At the HSE06+SOC level, the GaAs/GaAs0.625Sb0.375 heterojunction (substrate: GaAs(001)) shows an electron barrier from the first layer into the second of 0.103 eV, a hole barrier from the first layer into the second of -0.549 eV, a calculated first layer's gap of 1.304 eV and a calculated second layer's gap of 0.859 eV.